{"compound": "amorphous Al2O3 with 7.2 OH per 100 Å² of surface", "system": "reaction O-H* + GeH4 → O-GeH3* + H2, 1.11 nm² slab cell, gas phase at 10 Pa", "method": "transition-state theory on r2SCAN+rVV10", "remark": "this method missed its lab check on sticking probabilities; a higher saddle may lie on the way; a lower path may exist; includes a surface proton's move; one patch of a glass that a learned potential made; other bonds change too; the slab has a lower form", "Arrhenius Ea of the reaction from the adsorbed state at 250 °C [eV]": 1.56, "log10 of the frequency factor for reaction of the adsorbed molecule in s⁻¹ at 250 °C": 10.8, "log10(k/s⁻¹) from the adsorbed state at 250 °C": -4.2}
{"compound": "amorphous Si3N4 with 4.3 NH2 and 4.3 NH per nm²", "system": "reaction N-H* + HfI4 → N-HfI3* + HI at a full inhibitor layer of acetic acid (bound by AcOH + NH2* → C2H3O2* + NH3; 4.3 per nm²), less one molecule per cell,, 1.16 nm² cell, gas at 10 Pa", "method": "transition-state theory on ωB97M-V//r2SCAN+rVV10", "remark": "not checked against measurements; its edge-sharing tetrahedra may be unusually reactive; one patch of a glass that a learned potential made; the slab has a lower form; with estimated vibrations", "Arrhenius Ea of the reaction from the adsorbed state at 250 °C [eV]": 1.81, "log10(k/s⁻¹) from the adsorbed state at 250 °C": -4.3, "log10 of the probability of reaction per gas-surface collision at 250 °C": -1.1}
{"compound": "bare Mo(110) surface", "system": "reaction HfCl4 → HfCl3* + Cl* at a full inhibitor layer of pyridine (bound by pyridine → C5H4N* + ½ H2; 4.6 per nm²), 1.54 nm² slab cell, gas phase at 10 Pa", "method": "transition-state theory on optB88-vdW//r2SCAN+rVV10", "remark": "not checked against measurements; with estimated vibrations", "Arrhenius Ea of the reaction from the adsorbed state at 250 °C [eV]": 1.33, "log10(k/s⁻¹) from the adsorbed state at 250 °C": 0.3, "log10 of the forward rate per site in s⁻¹ at 250 °C, ignoring the reverse reaction": -9.1}
{"compound": "amorphous SiO2 with a methylated surface, used as a model of SiOCH, having 2.8 Si-CH3 and 1.4 OH per square nanometer", "system": "reaction O-H* + SnCl4 → O-SnCl3* + HCl, 1.45 nm² slab cell, gas phase at 10 Pa", "method": "transition-state theory on optB88-vdW//r2SCAN+rVV10", "remark": "r2SCAN+rVV10 missed its lab check on sticking probabilities; one patch of a glass that a learned potential made; the slab may have a lower form", "Arrhenius Ea of the reaction from the adsorbed state at 250 °C [eV]": 0.63, "log10(k/s⁻¹) from the adsorbed state at 250 °C": 6.4, "log10(k_rev/s⁻¹) at 250 °C": 9.1, "log10 of the probability of reaction per gas-surface collision at 250 °C": -5.1}
{"compound": "bare W(110) surface", "system": "reaction [C4H11O3Si]H* + HfCl4 → [C4H11O3Si]HfCl3* + HCl at a full inhibitor layer of butyltrihydroxysilane (bound by Si(nBu)(OH)3 → SiC4H11O3* + ½ H2; 5.4 per nm²), 1.48 nm² slab cell, gas phase at 10 Pa", "method": "transition-state theory on optB88-vdW//r2SCAN+rVV10", "remark": "not checked against measurements; from a constrained structure, not a true saddle; with estimated vibrations", "Arrhenius Ea of the reaction from the adsorbed state at 250 °C [eV]": 1.74, "log10(k/s⁻¹) from the adsorbed state at 250 °C": -5.5, "log10 of the probability of reaction per gas-surface collision at 250 °C": -17.9}
{"compound": "Cu2O(100) slab with 5.6 bridge-bonded OH per nm² (native Cu oxide model)", "system": "reaction [C2H5O]* + MoCl5 → Cl* + [C2H5O]MoCl4 at a full inhibitor layer of ethanol (bound by EtOH + OH* → C2H5O* + H2O; 5.6 per nm²), less one molecule per cell,, 1.43 nm² slab cell, gas phase at 10 Pa", "method": "transition-state theory on r2SCAN+rVV10", "remark": "not checked against measurements; from a constrained structure, not a true saddle; with estimated vibrations", "Arrhenius Ea of the reaction from the adsorbed state at 400 °C [eV]": 0.64, "log10 of the frequency factor for reaction of the adsorbed molecule in s⁻¹ at 400 °C": 13.5, "log10(k/s⁻¹) from the adsorbed state at 400 °C": 8.7, "log10 of the probability of reaction per gas-surface collision at 400 °C": 0.0}
{"compound": "amorphous TiO2 with 4.1 OH per 100 Å² of surface", "system": "reaction C6H11O* + H2 → C6H12O + H* at a full inhibitor layer of 3-hexyne (bound by hexyne + H* → C6H11*; 2.7 per nm²), 1.46 nm² slab cell, gas phase at 10 Pa", "method": "transition-state theory on optB88-vdW//r2SCAN+rVV10", "remark": "r2SCAN+rVV10 missed its lab check on layers' densities and losses; one patch of a glass that a learned potential made", "Arrhenius Ea of the reaction from the adsorbed state at 250 °C [eV]": 1.61, "log10(k/s⁻¹) from the adsorbed state at 250 °C": -5.4, "log10(k_rev/s⁻¹) at 250 °C": 11.5, "activation energy from the local Arrhenius slope for gaseous product desorption at 250 °C [eV]": 0.99, "log10 of the first-order rate constant for desorption of the gaseous product in s⁻¹ at 250 °C": 8.6, "log10 of the probability of reaction per gas-surface collision at 250 °C": -21.0}
{"compound": "(3 NH2 + 1 NH3) per 4 top Al atoms on AlN(0001)", "system": "reaction N-H* + HfCpCl3 → N-Hf(C5H5)Cl2* + HCl (HfCpCl3 = trichloro(cyclopentadienyl)hafnium), 1.00 nm² slab cell, gas phase at 10 Pa", "method": "transition-state theory on optB88-vdW//r2SCAN+rVV10", "remark": "r2SCAN+rVV10 missed its lab check on sticking probabilities; the polar slab has an unscreened field", "Arrhenius Ea of the reaction from the adsorbed state at 250 °C [eV]": 1.10, "log10(k/s⁻¹) from the adsorbed state at 250 °C": -0.1, "log10 of the probability of reaction per gas-surface collision at 250 °C": -11.3}